Calculated properties

| compound | system | theory | result |
|---|---|---|---|
| gaseous BMe3(SMe2) | name: (dimethyl sulfide)trimethylboron | ωB97X-D3(BJ) | center-to-ligand B-C separation 1.618 angstrom; distance between B and S 2.072 angstrom; smallest ∠(C–B–C) 114 deg; widest C–B–C angle 115 deg; smallest angle subtended at boron by its carbon and sulfur neighbours 102 deg; largest C–B–S bond angle 108 deg |
| the gas-phase ligand exchange BCl(CH3)2 + Al(CH3)3 → B(CH3)3 + Al(CH3)2Cl | - | ωB97X-D3(BJ) | B-C bond length in the first product (bond formed by the reaction) 1.58 angstrom; Mayer bond order between the newly bonded B and C atoms in the first product 1.19; Hirshfeld partial charge on the B atom of the first product 0.20 e; Al-Cl bond length in the second product (bond formed by the reaction) 2.11 angstrom; Mayer bond order of the second product's new aluminum–chlorine bond 1.14; Hirshfeld charge on Al in the second product 0.58 e |